With rev-vdW-DF2, we obtain for solid B3N3H6 (SMILES B1NBNBN1) (molecular solid, space group P43212, 4 formula units in the primitive cell) an average boron–nitrogen bond length of 1.433 Å, a shortest intermolecular boron–boron contact distance of 3.45 Å, a smallest intermolecular B–H separation of 2.87 Å and a smallest intermolecular N–H separation of 2.70 Å.
Calculations on solid C2H10BN (SMILES [BH3-][NH+](C)C) (P21/c phase, molecular solid, 4 formula units in each primitive cell) with rev-vdW-DF2 yield an average boron–nitrogen bond length of 1.598 Å, a smallest intermolecular B–H separation of 2.33 Å, a shortest intermolecular hydrogen–hydrogen contact distance of 1.86 Å and a smallest intermolecular N–B separation of 3.36 Å.